Calculated properties

w-AlN, Y<sub>Al</sub>–v<sub>N</sub> complex, charge +2, spin 1/2, about Cs symmetry, nucleus: Al with 4 N at 1.82 to 2.22 Å, 3.82 Å from the atom with the most spin / HSE06 / quadrupole coupling eQVzz/h of ²⁷Al: 23.3 MHz / field-gradient asymmetry η: 0.17 / net spin on the atom (in its Voronoi cell): 0.051 electrons / net s spin on the atom (in its PAW sphere): -0.001 electrons / net p spin on the atom (in its PAW sphere): 0.002 electrons / net d spin on the atom (in its PAW sphere): 0.003 electrons